## an extra Ir atom in amorphous SiOCN with 11% H, mean over cells' lowest sites
DD-PBE0 on r²SCAN geometries results
remark: not checked against measurements; the glass is a bond-switching model
double donor level (2+/+) above E_v: 1.42 eV
donor level (+/0) above E_v: 2.78 eV
acceptor level (0/-) above E_v: 4.28 eV

## amorphous InGaZnO4 generated with a cooling rate of 3 K/ps, Ga atom (bonded to 5 O; to 4 O without the defect; 3.25 Å from the defect) at an O vacancy with one H 3.6 Å away (charge -1; as H on metal; the missing O was bonded to 2 In and 1 Zn; the metals nearest to the vacant site are Zn at 1.4 Å, Ga at 1.5 Å, In at 2.4 Å, Zn at 2.9 Å and Zn at 3.5 Å)
HSE06 on r²SCAN geometries results
remark: such values missed their lab check; a learned potential made the glass; metals trap two of the electrons, and in HSE06 such forms are almost never as stable as charge +1
⁷¹Ga quadrupolar coupling constant C_Q: 12.7 MHz

## amorphous In-Ga-Zn oxide (In:Ga:Zn = 3:2:1), In atom (bonded to 5 O and 1 H; to 6 O without the defect; 2.10 Å from the defect) at interstitial H (charge -1; as H on metal; nearest metals Ga at 1.7 Å, In at 2.1 Å, In at 2.1 Å, In at 2.9 Å and Ga at 3.2 Å)
r2SCAN results
remark: not checked against measurements; a learned potential made the glass; usually not the lowest form at this charge; without the cell's charged background, about 0.2 eV higher per unit of positive charge; with the core hole its sign may differ
ΔE_B(In 1s, initial state) with respect to the pristine-film In average: 0.35 eV
initial-state contribution to the In 1s binding energy shift, referenced to the same atom with no defect present: 0.26 eV

## wurtzite ZnO with Na on 25% of the cation sites and In on 25% of the cation sites, stress-free, one quasi-random Zn24Na12In12O48 cell, single domain
r²SCAN+rVV10 results
remark: functionals disagree widely
e33^clamped-ion: -0.26 C m⁻²
internal-strain term of e33: 2.74 C m⁻²